At the SCAN+rVV10 level, NbV5C3 (P31m, trigonal) shows a density of states within about 0.2 eV of the Fermi energy of 0.421 states/eV per atom. According to TM, MnAl (Pm-3m) (-0.75% uniaxial strain along [111]) has a density of states within about 0.2 eV of the Fermi energy of 0.967 states/eV per atom, an average v_F of 2.785 10⁵ m/s, a DOS spin polarization near E_F of -83.09 %, a largest on-site spin moment of 1.897 Bohr magnetons, an E_strain of 0.083 meV atom⁻¹ and an axial stress under uniaxial loading (tensile positive) of -0.719 GPa. In the lab, unstrained MnAl (τ, P4/mmm) shows an ordered moment of 1.94 μB (for Mn). According to vdW-DF, Sc3HfCd4 (P4/mmm, tetragonal) (using the Sc3HfZn4 cell parameters) has a density of states within about 0.2 eV of the Fermi energy of 1.102 states/eV per atom. According to DFT-HSE06, Sc5Co4Pb (P4/mmm, tetragonal) (remark: doubtful: it relaxed to a cell whose proportions differ from the given one's by over 8%) has a density of states within about 0.2 eV of the Fermi energy of 0.284 states/eV per atom, a DOS spin polarization near E_F of 6.92 % and a largest on-site spin moment of 1.702 Bohr magnetons. According to DFT-PBEsol, Ba4RhP (C2/m, monoclinic) (biaxially strained by -1.6% in the (001) plane) has a density of states within about 0.2 eV of the Fermi energy of 0.774 states/eV per atom, an E_strain of 1.747 meV atom⁻¹ and an average of the two in-plane principal stresses (tension taken as positive) of -0.349 GPa. At the optB86b-vdW level, Nb2PdTe4 (C2/m) shows a density of states within about 0.2 eV of the Fermi energy of 0.576 states/eV per atom. At the HSE12s level, La4PtZn2Pd (Pmm2) shows a density of states within about 0.2 eV of the Fermi energy of 0.884 states/eV per atom. According to DFT-r2SCAN, B19 MoRh (Pmma) (-1.2% uniaxial strain along [100]) has a density of states within about 0.2 eV of the Fermi energy of 0.787 states/eV per atom, an average v_F of 5.112 10⁵ m/s, an E_strain of 3.015 meV atom⁻¹ and an axial stress under uniaxial loading (tensile positive) of -5.481 GPa. According to DFT-PBEsol, Y2ScBN4 (I-4m2, tetragonal) has a density of states within about 0.2 eV of the Fermi energy of 0.065 states/eV per atom. According to DFT-r2SCAN, Hf2Co3Ni4 (C2/m, monoclinic) has a density of states within about 0.2 eV of the Fermi energy of 0.716 states/eV per atom, a DOS spin polarization near E_F of -29.00 % and a largest on-site spin moment of 1.578 Bohr magnetons. At the HISS level, WPt4 (I4/m) shows a density of states within about 0.2 eV of the Fermi energy of 0.546 states/eV per atom. According to DFT (LDA), Cu3AsSe4 (Pm, monoclinic) (using the Cu3AsS4 cell parameters) has a density of states within about 0.2 eV of the Fermi energy of 0.549 states/eV per atom. At the PBEsol+U level, DyCoAl2 (Cmcm, orthorhombic) shows a density of states within about 0.2 eV of the Fermi energy of 0.611 states/eV per atom, a DOS spin polarization near E_F of 9.09 % and a largest on-site spin moment of 5.019 Bohr magnetons. According to DFT-PBEsol, AlB2-type TaB2 (P6/mmm) (-1.5% uniaxial strain along [0001], other dimensions held) has a density of states within about 0.2 eV of the Fermi energy of 0.309 states/eV per atom, an average v_F of 9.178 10⁵ m/s, an E_strain of 3.297 meV atom⁻¹ and an axial stress under uniaxial loading (tensile positive) of -7.669 GPa. According to v2-sregTM, Cu2RhAl3 (P4/mmm, tetragonal) has a density of states within about 0.2 eV of the Fermi energy of 0.358 states/eV per atom. At the SOGGA level, Co2Cu5Al (R-3m, rhombohedral) shows a density of states within about 0.2 eV of the Fermi energy of 0.635 states/eV per atom, a DOS spin polarization near E_F of -45.40 % and a largest on-site spin moment of 1.556 Bohr magnetons. At the WC level, LaY2Co4Ga2 (C2/m) (+2.25% uniaxial strain along [001]) shows a density of states within about 0.2 eV of the Fermi energy of 1.161 states/eV per atom, a DOS spin polarization near E_F of -31.75 % and a largest on-site spin moment of 0.834 Bohr magnetons. At the DFT-r2SCAN level, La3Al4Ge2 (C2/m, monoclinic) shows a density of states within about 0.2 eV of the Fermi energy of 0.356 states/eV per atom, a Voigt–Reuss–Hill shear modulus of 55.43 GPa, a Hill-averaged Young's modulus of 132.4 GPa, a Poisson's ratio ν_H in the Hill approximation of 0.194, a polycrystalline longitudinal sound velocity of 5.357 km s⁻¹ and a transverse elastic wave velocity in the polycrystal of 3.300 km s⁻¹. According to r2SCAN+rVV10, Rh8Ge (I4/mmm, tetragonal) (biaxially strained by +3% in the (110) plane) has a density of states within about 0.2 eV of the Fermi energy of 1.348 states/eV per atom. According to DFT (LDA), Cr7Sn (Pm-3, cubic) has a density of states within about 0.2 eV of the Fermi energy of 0.960 states/eV per atom, a Voigt–Reuss–Hill shear modulus of 97.64 GPa, a Hill-averaged Young's modulus of 253.8 GPa, an elastic tensor component C11 of 396.5 GPa, an elastic tensor component C12 of 118.6 GPa and an elastic tensor component C44 of 76.87 GPa. At the mBEEF level, Zr2Co3Ni (R-3m, rhombohedral) (+1.5% (10-10) biaxial strain, out-of-plane dimension fixed) shows a density of states within about 0.2 eV of the Fermi energy of 1.269 states/eV per atom. According to DFT-HSE06, Zr4TiMg5 (P4/mmm, tetragonal) (biaxially strained by -1% in the (001) plane) has a density of states within about 0.2 eV of the Fermi energy of 0.384 states/eV per atom. According to DFT-r2SCAN, Pd6NiBi (P4/mmm, tetragonal) has a density of states within about 0.2 eV of the Fermi energy of 1.012 states/eV per atom, a DOS spin polarization near E_F of -49.98 % and a largest on-site spin moment of 1.172 Bohr magnetons. According to DFT (LDA), PoCl2 (P4/mmm) (started as P4/mmm) has a density of states within about 0.2 eV of the Fermi energy of 0.516 states/eV per atom, an average v_F of 8.055 10⁵ m/s, an elastic tensor component C11 of 97.80 GPa, an elastic tensor component C12 of 14.81 GPa, an elastic tensor component C13 of 40.17 GPa and an elastic tensor component C33 of 90.53 GPa.